DFT results

Formula, Symmetry, System, Functional, Remark, Result
bond cleavage in HCOOH* to yield CHOH* and O* on Ir(111) with an acetylacetonate adlayer of 1.9 ligands nm⁻², -, "1.61 nm² cell, acac: acetylacetonate", harmonic transition-state theory on RPBE//rev-vdW-DF2, any barrier to entering the layer is left out, "log10 of the probability of reaction per impinging gas molecule at 300 °C, provided the layer does not block it -15.1"
bare Mo(110) surface, -, "band of the rock of CH3 bonded to C (mixed with the C-C stretch of CH3 bonded to C; the 3rd highest in wavenumber of 8 such; 2 modes per cell) at the reacting site after the step SiH3(NiPr2) → SiH3* + NiPr2*, 1.1 nm² supercell", r2SCAN+rVV10, not checked against measurements; the product may have lower forms, "integrated IR absorption intensity per cell, polarised along the surface normal 0.1 km/mol"
"HfO2 (amorphous, surface OH: 6.7 nm⁻²)", -, "band of the symmetric Hf-O stretch of OH bonded to two Hf (2 modes per cell) at the reacting site after the step O-H* + HfCl4 → O-HfCl3* + HCl, 1.2 nm² supercell", DFT-PBEsol, "one small patch, and a learned potential made the glass; the product may have lower forms", mean bond length ⟨r⟩ of the stretching bonds 2.128 Å
tetragonal SrTiO3, I4/mcm, "Tc on Ti's site, net spin 1 μB at charge +2 and 2 μB at charge +1", DFT-HSE06, "the carrier changes its orbital on the way; depends on the cell's size; may include a distortion of the host itself; from an extrapolated curve; such barriers missed their lab check, and real ones can be far lower", "classical electron trapping barrier from configuration-coordinate potential energy curves, defect charge +2 before capture 0.25 eV; classical hole capture barrier at charge +1 from the configuration coordinate diagram 0.09 eV"
the reaction Rh(acac)(cod)* → Rh(cod)* + acac* on Rh(111) precovered with 5.7 CO per nm², -, "1.57 nm² cell, acac: acetylacetonate, cod: 1,5-cyclooctadiene", RPBE//rev-vdW-DF2, "DFT didn't follow the whole path; the reactant is unbound in this method, so this means little", "intrinsic activation energy of the surface step, from the adsorbed reactant 0.15 eV"
Si-N cleavage reaction in silicon nitride wet etching by aqueous OH⁻ (model cluster SiF3-NHSiH3), -, "plus 2 explicit H2O, etchant conc. 1 M, proceeding associatively on a path other than the lowest found", r2SCAN-D4/SMD//B3LYP-D4, this method missed its lab check; ωB97M-V's Si-N barriers are far below those from measured etch rates, Gibbs free energy barrier at 25 °C (largest rise from the reactants or any preceding minimum) 55.1 kJ mol⁻¹
(001)-oriented ferroelectric PbTiO3 film (P4mm) sandwiched between short-circuited cobalt-terminated CoAl(001) electrodes, -, "16 cation planes thick, ending in TiO2 below and PbO above, CsCl-type CoAl strained to fit the film, abrupt single-domain model, polarized away from the top interface, planes counted from the interface that the polarization points away from", r2SCAN+rVV10, not checked against measurements, average cation charge from Bader analysis in cation layer 7 1.43 e; average cation charge from Bader analysis in cation layer 8 2.30 e; average cation charge from Bader analysis in cation layer 9 1.43 e; average cation charge from Bader analysis in cation layer 10 2.30 e; average cation charge from Bader analysis in cation layer 11 1.43 e; average cation charge from Bader analysis in cation layer 12 2.30 e
amorphous Ga-Zn-O with Ga:Zn = 2:1, -, "O atom (bonded to 2 Ga and 1 Zn; 3.15 Å from the defect) at an O vacancy holding two H (charge +2; as one H on metal and a hydroxyl; the missing O was bonded to 2 Ga and 2 Zn; nearest metals Ga at 1.7 Å, Ga at 2.3 Å, Zn at 2.4 Å, Zn at 2.5 Å and Ga at 3.5 Å)", LAK on r2SCAN geometries, such values missed their lab check; a learned potential made the glass, nuclear quadrupole coupling constant C_Q of ¹⁷O 4.47 MHz
amorphous In-Ga-Zn-O (In:Ga:Zn = 1:2:1), -, "Zn atom (neighbours O at 1.94, 1.96 and 2.05 Å; H at 1.66 Å; nearest metal Ga at 2.91 Å; 1.66 Å from the defect) at an O vacancy holding one H (charge +1; as H on metal; the missing O was bonded to 1 In and 2 Zn; nearest metals Zn at 1.9 Å, In at 1.9 Å, Zn at 1.9 Å, Ga at 3.5 Å and Ga at 3.7 Å)", DFT-r2SCAN, such values missed their lab check; a learned potential made the glass; includes a lasting rearrangement of the glass, ⁶⁷Zn quadrupolar coupling constant C_Q 34.2 MHz; quadrupolar asymmetry 0.23
pristine Co(0001), -, "surface Co atom (bonded to 9 Co, and to C of the adsorbate; 0.1 Å above the adsorbate-free surface's top heavy atom; one of 3 alike) beside the adsorbed product of the step NMe2* → NMe* + CH3* (earlier: NMe2 is adsorbed alone), adsorbate coverage of 1.19 per nm²", PBEsol ΔSCF on r2SCAN+rVV10 geometries, "its lab check passed, but had no case like this; its calibration, in a metal, may not carry over; the product may have lower forms; about the mean of a spin-split line", "EB(Co 2p3/2) (EF = 0, calibrated to one experimental line) 778.21 eV"
clean GaAs(111)B-2×2, -, "neutral O atom on As's site, 1.66 nm² cell", HSE06-D3(BJ)//r2SCAN+rVV10, r2SCAN+rVV10 missed its lab check; includes a rearrangement of the surface; its electronic state is in doubt, "ΔE(5 → 1, threefold site) for segregation between atomic layers (negative if favourable) -0.89 eV; energy of segregation to atomic layer 3 from atomic layer 5 (negative values favor segregation) -0.49 eV"
a-InGaZnO4 functionalized with OH at 6.9 groups/nm², -, "W atom (in C8H19N2OW; bonded to 2 N and O, and to 2 O of the surface) of the adsorbed product of the step O-W(NtBu)2(NMe2)* + H2O → O-W(NtBu)2(OH)* + HNMe2 (earlier: W(NtBu)2(NMe2)2 binds at O-H and loses NMe2 as HNMe2), adsorbate coverage of 0.86 per nm²", HSE06 ΔSCF on r2SCAN+rVV10 geometries, "its lab check passed, but had no case like this; one small patch, and a learned potential made the glass; the surface is metastable, as it has a lower form; its calibration, in a metal, may not carry over; the product may have lower forms; less sure for a transition metal in a compound", "W 4f7/2 binding energy (referenced to the vacuum level of the adsorbate-free surface, calibrated to one measured line) 39.24 eV"